V2Ni4Pt3 [C2/m]
functional: r2SCAN meta-GGA
interband ε2 (3 eV): 19
interband ε2 (5 eV): 6.1